Computed values

rev-vdW-DF2 gives Y3Ag2Al (P-3m1, trigonal) a DOS near EF (about ±0.2 eV) of 0.812 states/eV per atom.
HSE06+D3(BJ) gives MoNbSe4 (Pmma) a formation energy of -0.85 eV atom⁻¹.